Calculated properties

Q: What does GGA-PBEsol give for an ultrathin sheet of CeH2O6P2 (P-3m1) (2 layers)?
A: The electron affinity is 5.02 eV.

Q: What does r²SCAN give for the (101) surface plane of Cs2I4Te (I4/mmm) (19.3 Å film)?
A: The electron affinity is 3.29 eV.

Q: What does r²SCAN give for an ultrathin sheet of SiAs2 (silicon diarsenide)?
A: The electron affinity is 3.83 eV.

Task: estimate the r²SCAN result for an ultrathin sheet of BiSbSeTe2.
Answer: electron affinity 4.60 eV

Task: estimate the HISS result for the (101) surface plane of Ga2MgTe4 (I-42m) (5.4 Å film).
Answer: electron affinity 4.01 eV

Q: What does HSE give for the (010) surface plane of AgBr4H2Rb (I222) (8.1 Å film)?
A: The electron affinity is 2.43 eV.

Task: estimate the HSE result for the (11-20) surface plane of BiCaI6K (P312) (11.8 Å film).
Answer: electron affinity 4.07 eV

Q: What does HSE06+D3(BJ) give for an ultrathin sheet of kermesite (antimony oxysulfide) (2 layers)?
A: The electron affinity is 3.39 eV.

Task: estimate the LDA result for an ultrathin sheet of ordered MoS1.5Te0.5 (C2/m) (2 layers).
Answer: electron affinity 4.85 eV

Task: estimate the PBEsol+U result for the (110) surface plane of Ca2V2O7 (calcium pyrovanadate) (C2/m) (16.7 Å film).
Answer: electron affinity 2.97 eV

Q: What does HSEsol give for the (100) surface plane of MgNiO3 (Pnma) (5.1 Å film) (remark: doubtful: this k-mesh is coarse for a metal)?
A: The electron affinity is 5.77 eV.

Task: estimate the optB86b-vdW result for an ultrathin sheet of VPO5 (vanadyl phosphate) (P4/nmm) (2 layers).
Answer: electron affinity 6.22 eV